DFT results

VZrS2Se2 (P2/m, #10), two-dimensional structure, number of layers: 2 | TASK | DOS near E_F (about ±0.2 eV) 0.345 states/eV per atom | spin polarisation in the vicinity of the Fermi level 83.04 % | max. atomic spin moment m_s 1.545 μB
Rh6Ta7(10-11) surface (R-3m, #166), 4.4 Å thick | DFT-PBEsol | DOS near E_F (about ±0.2 eV) 1.241 states/eV per atom